{"compound": "Sc2Fe3Al", "space_group": "#166", "method": "DFT-r2SCAN", "Sc 3d orbital occupancy per atom": 1.9, "mean energy of the filled scandium 3d states measured from the Fermi level [eV]": -1.55, "Fe 3d orbital occupancy per atom": 6.8, "mean energy of the filled iron 3d states measured from the Fermi level [eV]": -2.16, "Al 3p orbital occupancy per atom": 2.7, "mean energy of the filled aluminum 3p states measured from the Fermi level [eV]": -2.73}
{"compound": "Y2Pd2Pt4B", "space_group": "#139", "method": "DFT-r2SCAN", "B 2p orbital occupancy per atom": 2.6, "mean energy of the filled boron 2p states measured from the Fermi level [eV]": -5.61}
{"compound": "BaBe2N2", "space_group": "#140", "method": "DFT-r2SCAN", "Ba 5p orbital occupancy per atom": 5.9, "band center ε_5p − E_VBM of occupied Ba states [eV]": -11.89, "N 2p orbital occupancy per atom": 4.4, "band center ε_2p − E_VBM of occupied N states [eV]": -1.95}
{"compound": "Zr4CuGe", "space_group": "#124", "method": "DFT-r2SCAN", "Ge 4p orbital occupancy per atom": 3.0, "mean energy of the filled germanium 4p states measured from the Fermi level [eV]": -2.88}
{"compound": "C8H10", "space_group": "#14", "method": "r2SCAN+rVV10", "C 2p orbital occupancy per atom": 3.2, "band center ε_2p − E_VBM of occupied C states [eV]": -4.27, "H 1s orbital occupancy per atom": 0.7, "band center ε_1s − E_VBM of occupied H states [eV]": -4.67}
{"compound": "SrPbTi2O6", "space_group": "Amm2", "method": "DFT-r2SCAN", "O 2p orbital occupancy per atom": 5.0, "band center ε_2p − E_VBM of occupied O states [eV]": -2.76}
{"compound": "TlBiMnF6", "space_group": "#163", "method": "r2SCAN+U", "Bi 6p orbital occupancy per atom": 1.0, "band center ε_6p − E_VBM of occupied Bi states [eV]": -5.25, "Mn 3d orbital occupancy per atom": 5.1, "band center ε_3d − E_VBM of occupied Mn states [eV]": -1.72, "F 2p orbital occupancy per atom": 5.7, "band center ε_2p − E_VBM of occupied F states [eV]": -4.10}
{"compound": "manganoblödite (Na2Mn(SO4)2·4H2O)", "method": "r2SCAN+U", "Mn 3d orbital occupancy per atom": 5.2, "band center ε_3d − E_VBM of occupied Mn states [eV]": -1.88, "H 1s orbital occupancy per atom": 0.4, "band center ε_1s − E_VBM of occupied H states [eV]": -8.10, "S 3p orbital occupancy per atom": 1.2, "band center ε_3p − E_VBM of occupied S states [eV]": -6.97}